Simulation summary

formula, space group, theory, result
TaV2N, C2/m, r2SCAN, Re(ε) at 633 nm 3.7; ε2 at 633 nm 27
Mg3AgZn, Pmmn, r2SCAN, ħω_p 6.75 eV; root-mean-square Fermi velocity 10.4 ×10⁵ m/s; ρ·λ 11.9 ×10⁻¹⁶ Ω m²; plasma frequency along the direction where it is lowest 6.18 eV; largest principal value of ωp 7.60 eV; figure of merit ρλ along the optimal transport axis 9.55 ×10⁻¹⁶ Ω m²